First-principles data

[HSE06+BSE] Zn2TiO4 (space group Pbam), on the lattice of Zn2HfO4: binding energy of the lowest Q = 0 exciton = 0.702 eV, optical gap (lowest bright exciton) = 3.272 eV, refractive index n at 589 nm with electron-hole interaction = 2.333; vs measured: unstrained Zn2TiO4 (Fd-3m): refractive index = 2.17 (at 589 nm)